{"formula": "Ti2Sn", "sg": "I4/mmm", "xc": "HISS", "min. optical phonon freq. at Γ (imag. as negative) [cm^-1]": 187.6}
{"formula": "Li2PbGeS4", "sg": "I-42m", "xc": "DFT-PBEsol", "min. optical phonon freq. at Γ (imag. as negative) [cm^-1]": 40.76, "ε∞ (isotropic average)": 7.888, "static refractive index n(0) averaged over directions": 2.808, "optical birefringence (extraordinary minus ordinary)": 0.041}
{"formula": "Sc6InBi2S3", "sg": "C2/m", "case": "at the lattice parameters of Sc6InGa2S3", "xc": "DFT-r2SCAN", "min. optical phonon freq. at Γ (imag. as negative) [cm^-1]": 45.51}
{"formula": "Co3Si", "sg": "P63/mmc", "xc": "HISS", "min. optical phonon freq. at Γ (imag. as negative) [cm^-1]": -68.06}
{"formula": "Be2CdPbSe4", "sg": "I-4", "xc": "DFT-r2SCAN", "min. optical phonon freq. at Γ (imag. as negative) [cm^-1]": 47.90}
{"formula": "Au2Cu2In", "sg": "C2/m", "xc": "SevenNet-l3i5 (machine-learned potential)", "min. optical phonon freq. at Γ (imag. as negative) [cm^-1]": 54.02}
{"formula": "BaSr3O4", "sg": "Pm-3m", "case": "pressure: 2 GPa", "xc": "DFT-r2SCAN", "min. optical phonon freq. at Γ (imag. as negative) [cm^-1]": 83.52, "mean κ_lat (T = 300 K) [W m⁻¹ K⁻¹]": 5.751, "average κL at 300 K (isotopically pure) [W m⁻¹ K⁻¹]": 5.763}
{"formula": "CaCu2SiS4", "sg": "I-42m", "xc": "DFT-r2SCAN", "min. optical phonon freq. at Γ (imag. as negative) [cm^-1]": 67.25, "ε∞ (isotropic average)": 6.140, "static refractive index n(0) averaged over directions": 2.478, "optical birefringence (extraordinary minus ordinary)": -0.093}